Computed values

Sr2Ag2SiGe in P4mm, tetragonal by HSE06 => average DOS within approximately ±0.2 eV of the Fermi level 0.516 states/eV per atom
MoCo2 in Immm, orthorhombic, +3% biaxial strain in the (001) plane by PBEsol => average DOS within approximately ±0.2 eV of the Fermi level 1.337 states/eV per atom, average v_F 2.724 10⁵ m/s, spin polarization around the Fermi energy -41.07 %, maximum spin magnetic moment on a single atom 0.729 Bohr magnetons, ΔE vs. the undeformed cell 30.38 meV atom⁻¹, average in-plane stress (σ_xx + σ_yy)/2 (tensile > 0) 13.12 GPa
HfIr2In in I4/mmm, tetragonal by r2SCAN => calculated energy band gap 0.00 eV
Au4AgSn3 in Pmm2, orthorhombic, -2% uniaxial strain along [001] by r2SCAN (remark: without LO-TO splitting) => ω_max(Γ) 167 cm-1
Cs2TiF4Cl2 in C2/m, monoclinic, at 2 GPa by PBEsol => first-shell Ti bond distance (max.) 1.857 angstrom, ΔV/V -21.64 %
zinc aluminum selenide in I-4, tetragonal by PET-OMAD-S (machine-learned potential) => elastic stiffness c44 37.41 GPa, Poisson's ratio (Voigt–Reuss–Hill average) 0.234, longitudinal wave speed c_L in a polycrystal 4.187 km s⁻¹, aggregate shear-wave velocity V_S 2.469 km s⁻¹, Θ_D (elastic) 284.2 K
RbKO in F-43m by LDA (remark: without LO-TO splitting) => ω_max(Γ) 216 cm-1
SrNiAuCd in R3m, rhombohedral by PBEsol => heat of formation -0.27 eV per atom
cuprous aluminum tetrabromide in I-4, tetragonal by PBEsol => heat of formation -0.97 eV per atom
Ga2Al3P4As in Imm2, orthorhombic by SevenNet-0 (machine-learned potential) => Voigt–Reuss–Hill shear modulus 31.26 GPa, E_VRH 82.61 GPa, Poisson's ratio (Voigt–Reuss–Hill average) 0.321, Vickers hardness (empirical model) 4.721 GPa, longitudinal wave speed c_L in a polycrystal 6.032 km s⁻¹, aggregate shear-wave velocity V_S 3.096 km s⁻¹
Zn6HfO8 in Fm-3m by WC (remark: doubtful: it includes the strain energy of another functional's geometry) => heat of formation -1.93 eV per atom
In2TaNbO8 in P2 by r2SCAN => d_min(Ta–first shell) 1.896 angstrom, first-shell Ta bond distance (max.) 2.129 angstrom